DFT results

substrate-free HfO2 film 6 cation layers thick, cut parallel to the (-111) plane of the monoclinic P21/c crystal, 2 H2O per face per 44 Å² cell, 2 Al_Hf and 1 O vacancy, dopants in the central layers
functional: one-shot HSE06 on r2SCAN+rVV10 orbitals and geometries
remark: not checked against measurements; sensitive to the arrangement of H; the k-mesh can miss a band edge
ionization potential (IP) at the face with the higher vacuum level: 7.21 eV
ionization energy (IE) on the side with the lower vacuum energy: 7.17 eV
electron affinity χ on the side with the higher vacuum level: 1.49 eV
electron affinity Eea of the termination with the lower vacuum energy: 1.45 eV
theoretical energy gap (counting any surface states): 5.7 eV

a free-standing (001) film of 6 cation layers cut from monoclinic (P21/c) HfO2, 2×1 cell, bare, doped with 1 Mg for Hf and 1 O vacancy per 53 Å² cell, dopants in the second cation layer
functional: one-shot HSE06 on r2SCAN+rVV10 orbitals and geometries
remark: not checked against measurements; the k-mesh can miss a band edge
vacuum level on the side nearer the dopants minus the valence band edge energy: 8.73 eV
ionisation potential of the surface furthest from the dopants: 8.19 eV
electron affinity Eea of the film face nearer the dopant atoms: 3.34 eV
EEA at the face opposite the dopant side: 2.79 eV
theoretical energy gap (counting any surface states): 5.4 eV

a free-standing (101) film of 6 cation layers cut from tetragonal (P42/nmc) ZrO2, indexed on a 3.6 × 3.6 × 5.2 Å cell, with 2 H2O taken up on each face, doped with 2 N for O and 1 O vacancy per 45 Å² cell, dopants in the second cation layer
functional: one-shot HSE06 on r2SCAN+rVV10 orbitals and geometries
remark: not checked against measurements; includes a lasting rearrangement of the host; sensitive to the arrangement of H; the k-mesh can miss a band edge
vacuum level on the side nearer the dopants minus the valence band edge energy: 6.44 eV
ionisation potential of the surface furthest from the dopants: 6.97 eV
electron affinity Eea of the film face nearer the dopant atoms: 1.53 eV
EEA at the face opposite the dopant side: 2.06 eV
theoretical energy gap (counting any surface states): 4.9 eV

free-standing (001) slab of polar orthorhombic (Pca21) Hf0.5Zr0.5O2 with 6 cation layers, polar axis c, Hf and Zr in alternate planes, 1×2 cell, with 2 × (OH⁻ added on the positive face and H⁺ added on the negative face), doped with 1 Y for Hf and 1 interstitial H per 53 Å² cell, dopants in the outermost cation layer at the polarization's positive face
functional: one-shot HSE06 on r2SCAN+rVV10 orbitals and geometries
remark: not checked against measurements; includes a lasting rearrangement of the host; sensitive to the arrangement of H; the k-mesh can miss a band edge
ionization potential E_vac − E_VBM at the positively polarized surface: 7.02 eV
ionization potential (IP) of the negative polar face: 6.58 eV
P+ surface electron affinity: 1.75 eV
electron affinity χ of the negatively poled surface: 1.31 eV
theoretical energy gap (counting any surface states): 5.3 eV